{"formula": "SiFI3–TiSi2(131) adsorption system (Strukturbericht C54 substrate, Si/Ti termination, Miller indices in the a < b < c setting)", "xc": "rev-vdW-DF2", "remark": "an adsorbate has partly split; close to its periodic image, so may depend on the cell's size; some starts fell apart, so it may be short-lived", "shortest F-Ti distance (adsorbate F, surface Ti) [Å]": 2.10, "nearest-neighbour distance from adsorbate Si to surface Si [Å]": 2.56, "shortest I-Ti distance (adsorbate I, surface Ti) [Å]": 2.72, "F–Si bond distance in the adsorbate [Å]": 1.77, "maximum Si-I bond length within the adsorbate [Å]": 3.03}
{"formula": "α-cristobalite SiO2(101) surface with 4.9 single silanol groups/nm²", "case": "reaction O-AlMe(OiPr)* + OH → O-Al(OiPr)(CH2)* + H2O (hydrogen abstraction by a radical; following O-H* + AlMe2(OiPr) → O-AlMe(OiPr)* + CH4; the grafted Al is bonded to one O and one OH of the surface), 1.63 nm² cell", "xc": "rev-vdW-DF2//r2SCAN+rVV10", "remark": "not checked against measurements; no saddle was found", "largest energy rise from any state to any later state along the reaction coordinate, including product desorption [eV]": 0.90}
{"formula": "a-Ga2O3", "case": "O atom (bonded to 3 Ga; 2.83 Å from the defect) at an O vacancy holding one H (charge +1; as H on metal; the missing O was bonded to 3 Ga; nearest metals Ga at 1.8 Å, Ga at 2.1 Å, Ga at 2.4 Å, Ga at 3.2 Å and Ga at 3.5 Å)", "xc": "DFT (r2SCAN)", "remark": "not checked against measurements; a learned potential made the glass; without the cell's charged background, about 0.2 eV higher per unit of positive charge; with the core hole its sign may differ", "initial-state O 1s core-level shift (CLS) from the mean O binding energy in the defect-free film [eV]": 0.47, "O 1s binding energy shift in the initial-state approximation, relative to the same atom without the defect [eV]": -0.21}
{"formula": "wurtzite aluminium nitride", "case": "boron-scandium pair (B_{Al}–Sc_{Al}), in its lowest form at each charge", "xc": "DFT (r2SCAN)", "remark": "not checked against measurements", "(0/-) level relative to the valence band maximum [eV]": 4.87, "pressure coefficient of the (0/-1) transition level relative to the valence band maximum [meV/GPa]": 13, "shift per unit pressure of the (0/-1) trap depth measured from the conduction band edge, EC − ET [meV/GPa]": 29}
{"formula": "Si(100)-(2×1) with coadsorbed NH2 and H (one pair per dimer, all NH2 along one edge of the dimer row)", "case": "band of the bend of SiH bonded to three Si (2 modes per cell) at the reacting site before the step N-H* + Hf(NEtMe)4 → N-Hf(NEtMe)3* + HNEtMe, 1.2 nm² cell", "xc": "DFT (PBEsol)", "intensity-weighted ⟨ν̃_harm⟩ [cm⁻¹]": 582}
{"formula": "fluorinated wurtzite ZnO(10-10), with 11.9 F per nm²", "case": "ligand transfer F* + SiHCl3 → Cl* + SiHFCl2, which hands Cl to a top Zn atom (originally bonded to 4 F and 1 O), 1.34 nm² cell", "xc": "RPBE//r2SCAN+rVV10", "remark": "not checked against measurements; the by-product is still bonded; the surface is metastable, as it has a lower form", "reaction energy with products still adsorbed, relative to the separated reactants [eV]": 1.89}
{"formula": "Ge–H bond oxidation in GeH3-H by aqueous ClO⁻", "case": "3 further explicit waters, etchant at 1 mol/L, one-step oxidation", "xc": "ωB97M-V/C-PCM//B3LYP-D4", "remark": "this method missed its lab check; B3LYP-D4 and ωB97M-V disagree, so the saddle may be misplaced; only the oxidant's O transfer was searched, and its Cl transfer may be much faster; ωB97M-V's barriers for Ge and SiGe are far above those from measured etch rates", "effective activation Gibbs energy at 25 °C (maximum rise above the lowest preceding minimum, reactants included) [kJ/mol]": 131.9, "base-10 logarithm of the per-bond Eyring rate in s⁻¹ at 25 °C and an etchant concentration of 1 mol L⁻¹": -10.3}
{"formula": "gas-phase abstraction Ti(N(CH3)2)3Cp + CH3 → Ti(CH3NCH2)(N(CH3)2)2Cp + CH4", "xc": "transition-state theory with Eckart tunneling on r2SCAN-D4//ωB97X-D3(BJ)", "remark": "not checked against measurements", "log₁₀[k∞(100 °C)/(cm³ molec⁻¹ s⁻¹)]": -15.1, "log₁₀[k∞(200 °C)/(cm³ molec⁻¹ s⁻¹)]": -14.9, "log₁₀[k∞(300 °C)/(cm³ molec⁻¹ s⁻¹)]": -14.6, "log₁₀[k∞(400 °C)/(cm³ molec⁻¹ s⁻¹)]": -14.4}
{"formula": "anatase TiO2(001) after fluorination to 4.7 terminal F per nm²", "case": "1.28 nm² cell", "xc": "r2SCAN+rVV10", "valence band edge of the top half of the slab, referenced to the vacuum level [eV]": -8.92, "E_LUMO − E_vac for the upper half of the slab [eV]": -6.04}
{"formula": "hydrolytic cleavage in water of the silicon–fluorine bond on a halogen-etched silicon surface modeled as a Si(SiH3)3–F cluster", "case": "no further explicit waters, etchant at 1 mol/L, direct path with no adduct", "xc": "r2SCAN-D4/SMD//B3LYP-D4", "remark": "this method missed its lab check; the change with temperature is unreliable", "log10 of the Eyring rate constant per bond (s⁻¹) in pure water at 80 °C": -6.7, "log10 of the Eyring rate constant per bond (s⁻¹) in pure water at 160 °C": -3.9}
{"formula": "rhombohedral dibismuth triselenide", "sg": "R-3m", "case": "niobium on the bismuth site (Nb_{Bi})", "xc": "r2SCAN+rVV10", "nearest-neighbour Nb–Se distance, charge state +2 [Å]": 2.54, "Δr(Nb) from the lattice site, q = +2 [Å]": 0.08, "nearest-neighbour Nb–Se distance, charge state +1 [Å]": 2.58, "Δr(Nb) from the lattice site, q = +1 [Å]": 0.14}
{"formula": "reaction Ru(C6H6)(tmm)* → Ru(CH2C(CH)CH2)(C6H6)* + H* on Ru(0001) precovered with 10.1 O per nm²", "case": "1.59 nm² cell, tmm: trimethylenemethane", "xc": "rev-vdW-DF2", "C-H bond length in the transition state (breaking bond) [Å]": 1.61, "imaginary frequency of the transition state (magnitude, rigid slab) [cm⁻¹]": 886, "q_Bader(ads) at the TS [e]": 0.28, "ΔZPE‡ (forward) [eV]": -0.17}
{"formula": "non-crystalline In-Zn oxide of metal composition In:Zn = 1:2", "case": "O atom (neighbours Zn at 1.98 Å (which has 4 O), Zn at 2.00 Å (5 O), In at 2.21 Å (6 O), In at 2.36 Å (6 O)), defect-free, quenched sample 7, 1 eV broadening, energy scale calibrated to ZnO's measured peak", "xc": "r2SCAN with a full core hole", "remark": "not checked against measurements; a learned potential made the glass", "cross section at the 1st of 3 maxima in the O K-edge NEXAFS spectrum [Mb]": 0.83, "O K-edge XANES peak height (absolute cross section, 2nd of 3 peaks) [Mb]": 1.05, "O K-edge NEXAFS cross section at the 3rd of 3 maxima [Mb]": 0.35}
{"formula": "β-Si3N4(0001) surface terminated with 6.0 NH2 and 6.0 NH per nm²", "case": "band of the Si-N stretch of NH2 bonded to Hf and Si (the lower in wavenumber of 2 such; one mode per cell) at the reacting site after the step N-H* + N-HfCl3* → (N)2HfCl2* + HCl (earlier: HfCl4 binds at N-H and loses Cl as HCl), 1.5 nm² cell", "xc": "DFT (PBEsol)", "remark": "not checked against measurements; another conformer than in r2SCAN+rVV10; the product may have lower forms; less sure, as it couples to atoms that were held; rough, from few k-points", "total in-plane IR intensity per cell (both components added) [km/mol]": 180}
{"formula": "non-crystalline In-Ga oxide of metal composition In:Ga = 2:1", "case": "O atom (bonded to 3 In and 1 Ga at 1.94 to 2.31 Å), defect-free, quenched sample 8", "xc": "r2SCAN with semicore states", "remark": "such values missed their lab check; a learned potential made the glass", "NQCC C_Q for ¹⁷O [MHz]": 2.74}
{"formula": "clean Al(111)", "case": "ordered monolayer of the thiol C11H24OS (R-SH → RS* + ½ H2, R = 11-hydroxyundecyl), 4.84 molecules per nm², 1 per cell", "xc": "rev-vdW-DF2", "remark": "this kind of calculation missed its lab check", "adlayer thickness from the outermost atom of the uncoated surface to that of the adsorbates, disregarding hydrogen [Å]": 14.7}